Computed values

revPBE run on ZnTiCTe [R3m] (remark: doubtful) finished: DOS near E_F (about ±0.2 eV) = 0.120 states/eV per atom